Task: estimate the MACE-MPA-0 (machine-learned potential) result for hafnium-site scandium in tetragonal HfZrO₄ (space group No. 115) (1-in-4 replacement).
Answer: ΔE_sub 2.31 eV

Task: estimate the DFT-PBE result for phosphorus-site arsenic in tetragonal GaP (space group No. 119) (+2.4% (001) epitaxial strain, dopant fraction 1/16).
Answer: ΔE_sub 0.14 eV